Computed values

polar orthorhombic (Pca21) Hf0.5Zr0.5O2 with La on 6.25% of the cation sites and Cl on 3.12% of the anion sites (stress-free, one quasi-random Hf15Zr15La2O62Cl2 cell, single domain, axis 1 the long one and 3 along the polarization as counted from fluorite) was studied in DFT-LDA (remark: not checked against measurements), where its 33 component of the piezoelectric stress tensor e equals -1.65 C/m², its 31 component of the piezoelectric stress tensor e equals -1.24 C/m², its 32 component of the piezoelectric stress tensor e equals -1.59 C/m², its 15 component of the piezoelectric stress tensor e equals -0.15 C/m² and its 24 component of the piezoelectric stress tensor e equals 0.63 C/m².
polar orthorhombic (Pca21) HfO2 with Ca on 3.12% of the cation sites and Mo on 3.12% of the cation sites (0 GPa, Hf30CaMoO64 quasirandom supercell, single configuration, single domain, 1-axis on the long axis, 3-axis on the polarization vector as defined from cubic fluorite) was studied in r2SCAN meta-GGA (remark: not checked against measurements), where its 33 component of the piezoelectric stress tensor e equals -1.44 C/m², its 31 component of the piezoelectric stress tensor e equals -2.54 C/m², its 32 component of the piezoelectric stress tensor e equals -1.69 C/m², its 15 component of the piezoelectric stress tensor e equals -0.38 C/m² and its 24 component of the piezoelectric stress tensor e equals 0.66 C/m².
wz-GaN:Sr,Sn with 16.7% Sr and 16.7% Sn as percentages of all cation sites (σ = 0, monodomain, single SQS configuration, Ga32Sr8Sn8N48) was studied in r2SCAN+rVV10 (remark: not checked against measurements; the gap is narrow, which makes responses unsure; linear only in small strains; functionals disagree widely), where its 33 component of the piezoelectric stress tensor e equals 0.32 C/m².
polar orthorhombic (Pca21) Hf0.5Zr0.5O2 with Al on 3.12% of the cation sites and P on 3.12% of the cation sites (stress-free, one quasi-random Hf15Zr15AlPO64 cell, single domain, axis 1 the long one and 3 along the polarization as counted from fluorite) was studied in r2SCAN meta-GGA (remark: not checked against measurements), where its 33 component of the piezoelectric stress tensor e equals -1.49 C/m², its 31 component of the piezoelectric stress tensor e equals -2.18 C/m², its 32 component of the piezoelectric stress tensor e equals -1.65 C/m², its 15 component of the piezoelectric stress tensor e equals -0.38 C/m² and its 24 component of the piezoelectric stress tensor e equals 0.48 C/m².
silicon-doped wurtzite Zn0.67Mg0.33O (4.17% of the cation sites) with 4.17% compensating cation vacancies (σ = 0, monodomain, single SQS configuration, Zn28Mg16Si2O48) was studied in r2SCAN+rVV10 (remark: not checked against measurements), where its 33 component of the piezoelectric stress tensor e equals 1.51 C/m², its 31 component of the piezoelectric stress tensor e equals -0.55 C/m², its 15 component of the piezoelectric stress tensor e equals -0.44 C/m² and its e31,f equals -1.41 C/m².
polar orthorhombic Hf0.25Zr0.75O2 (space group 29) with cation-site Y at 6.25% and compensating O vacancies on 1.56% of the O sublattice (0 GPa, Zr23Hf7Y2O63 quasirandom supercell, single configuration, single domain, 1-axis on the long axis, 3-axis on the polarization vector as defined from cubic fluorite) was studied in r2SCAN meta-GGA (remark: not checked against measurements), where its 33 component of the piezoelectric stress tensor e equals -1.28 C/m², its 31 component of the piezoelectric stress tensor e equals -1.54 C/m², its 32 component of the piezoelectric stress tensor e equals -1.66 C/m², its 15 component of the piezoelectric stress tensor e equals -0.24 C/m² and its 24 component of the piezoelectric stress tensor e equals 0.66 C/m².
wurtzite ZnO doped with 25% Cd on the cation sites ((0001)-oriented film at 0% biaxial strain, single Zn36Cd12O48 special quasirandom structure, monodomain) was studied in r2SCAN meta-GGA (remark: not checked against measurements), where its 33 component of the piezoelectric stress tensor e equals 1.39 C/m², its 31 component of the piezoelectric stress tensor e equals -0.65 C/m², its 15 component of the piezoelectric stress tensor e equals -0.51 C/m² and its e31,f equals -1.46 C/m².
Within r2SCAN+rVV10, wurtzite ZnO with Na on 8.33% of the cation sites and compensating vacancies on 4.17% of the O sites (stress-free, one quasi-random Zn44Na4O46 cell, single domain) (remark: not checked against measurements) is found to have a 33 component of the piezoelectric stress tensor e of 1.21 C/m², a 31 component of the piezoelectric stress tensor e of -0.57 C/m², a 15 component of the piezoelectric stress tensor e of -0.48 C/m² and an e31,f of -1.20 C/m².